| Formula | Space group | System | Method | Remark | Result |
|---|---|---|---|---|---|
| Sc4PtIn3 | P4/mmm | - | r²SCAN+SOC | doubtful: it includes the strain energy of another functional's geometry | formation energy -0.74 eV per atom |
| rhombohedral CdHg3STe3 | R3m, #160 | - | GGA-PBEsol | - | calculated ε(lowest unoccupied) − ε(highest occupied) 0.000 eV |
| tetragonal Al2Y3Zn | P4/mmm, #123 | neutral interstitial O, supercell size: 24 atoms, reference: pure elements | GGA-PBEsol | - | formation energy -5.00 eV |
| tetragonal AgF4La | P4/mmm, #123 | (101) slab, slab thickness = 9.9 Å | HSE | - | calculated electronic band gap 4.78 eV |
| orthorhombic Cu10SrZr | Pmmm, #47 | substitutional Zn on the Cu site (site 2 of 5), site fraction 1/20 | r²SCAN+SOC | - | N(E) within ~0.4 eV of E_F 0.521 states/eV per atom |
| tetragonal N3Y4 | I4/mmm, #139 | (100) slab, slab thickness = 4.9 Å | HSE | - | E_vac − E_F 2.33 eV |
| trigonal N2VW | P3m1, #156 | neutral vacant W site (site 1 of 3), supercell size: 48 atoms, reference: pure elements | r²SCAN+D3(BJ) | - | formation energy 1.01 eV |
| CuNb2 | - | slab model of the (001) surface, ~9 Å thick, outermost Nb replaced by V | PBEsol+DMFT | - | maximum long-time d-shell magnetic moment in the paramagnetic phase 1.728 Bohr magnetons; instantaneous d-shell moment (maximum over sites) 2.487 Bohr magnetons |
| tetragonal OSZn2 | I-42d, #122 | - | HSE | - | formation energy -1.19 eV per atom |
| CrCo | Pmma | (001) surface, 8.6 Å film | r²SCAN-L | doubtful: it includes the strain energy of another functional's geometry | surface energy γ 3.06 J/m^2 |
| tetragonal Ag2La4O | I4/mmm, #139 | - | GGA-PBEsol | - | V/N 26.4 A^3/atom |
| trigonal Cd5S3Se3Zn | P3m1, #156 | neutral S-on-Se antisite (site 3 of 3), supercell size: 36 atoms, reference: pure elements | SevenNet-0 (machine-learned potential) | - | formation energy -0.07 eV |
| BaZnSn2 | C2/c | Ag substituting for Zn, 1 in 8 | r²SCAN+D3(BJ) | - | N(E) within ~0.4 eV of E_F 0.286 states/eV per atom |
| Nb2VO6 | P42/mnm | - | HSEsol | not the ground state | maximum site-projected spin moment 2.150 Bohr magnetons |
| orthorhombic Cu2HgS4Sn | Pmn2_1, #31 | (110) slab, slab thickness = 10.1 Å | HSE | doubtful: it includes the strain energy of another functional's geometry | surface energy γ 0.19 J/m^2 |
| monoclinic Pb3S2Se | Cm, #8 | - | DD-r²SCANH | - | calculated widest band gap in the vicinity of the Fermi level 1.145 eV; calculated ε(lowest unoccupied) − ε(highest occupied) 1.145 eV |